Simulation summary

1. CoMnO4 in C2/m: r2SCAN+U+rVV10 shifted to the HSE06 gap refractive index at 589 nm (perpendicular to the bc plane) 2.46, refractive index at 589 nm (along c) 3.14, refractive index at 589 nm (along b) 3.15
2. YHf4Rh5 in P4/mmm: r2SCAN states at the Fermi level per eV per atom of its element (Y 4d) 0.62, states at the Fermi level per eV per atom of its element (Hf 5d) 0.56, states at the Fermi level per eV per atom of its element (Rh 4d) 0.51
3. Ir3In2Sn2 in C2/m: r2SCAN width of hyperbolic range 0.00 eV, mean interband ε2 from 800 to 2500 nm 38
4. SrCr2P2 in I4/mmm, #139: r2SCAN reflectance (450 nm) 29 %, reflectance (550 nm) 35 %, reflectance (633 nm) 33 %, reflectance (650 nm) 33 %
5. K2IrTe3O12 in C2/m, #12: r2SCAN electron mass (at 11° from the normal to the bc plane) 12 m_e, electron mass (along b) 34 m_e
6. Y4MgAuZn2 in R-3m, #166: r2SCAN interband ε2 (0.5 eV) 60, interband ε2 (0.75 eV) 29, interband ε2 (1 eV) 21, interband ε2 (1.25 eV) 19, interband ε2 (1.5 eV) 18, interband ε2 (2 eV) 17
7. Mg7In2Ga2 in C2/m, #12: r2SCAN quadrupole coupling size (Ga) 23.9 MHz, highest NQR line (Ga) 13.5 MHz
8. Rb2MnZrSe4 in Fddd, #70: r2SCAN+rVV10 mean Bader basin volume (Rb) 31.0 Å³, mean Bader basin volume (Mn) 15.3 Å³, mean Bader basin volume (Zr) 15.7 Å³, mean Bader basin volume (Se) 43.4 Å³
9. Mn3CoAs2 in P-4m2, #115: r2SCAN field gradient Vzz (Co) 7.84 ×10²¹ V/m², field gradient's asymmetry (Co) 0.00, quadrupole coupling size (Co) 79.6 MHz, highest NQR line (Co) 17.1 MHz, field gradient Vzz (As) 3.32 ×10²¹ V/m², field gradient's asymmetry (As) 0.27
10. Rb2KHoF6 in P2_1/c, #14: r2SCAN quadrupole coupling size (K) 0.838 MHz, highest NQR line (K) 0.447 MHz
11. C10H9ClN4OS in P-1, #2: r2SCAN+rVV10 electron mass (along a) 7.8 m_e, electron mass (at 5° from the normal to the ac plane) 17 m_e
12. Fr2RbGdCl6 in Fm-3m: r2SCAN+rVV10 calculated least direct gap 4.66 eV, calculated band gap with spin-orbit coupling 4.51 eV
13. HfCoRhSn in F-43m: r2SCAN with spin–orbit coupling spin magnetisation 0.36 T
14. Rb3La2DySe6 in C2/m, #12: r2SCAN+rVV10 distance to the next valence band 0.00 eV
15. boric acid in P3_2, #145: r2SCAN+rVV10 distance to the next valence band 0.00 eV
16. La2MnSnO6 in R-3: r2SCAN+U shifted to the HSE06 gap onset of direct absorption at 1 per μm 3.97 eV, calculated onset above band gap 0.51 eV, onset of direct absorption at 10 per μm 4.38 eV, direct absorption at 589 nm 0.00 per μm, efficiency of an ideal solar cell 0.5 μm thick by direct absorption 0.3 %